DFT results

## TaTiN2 (P31m)
vdW-DF-cx results
formation energy: -1.51 eV per atom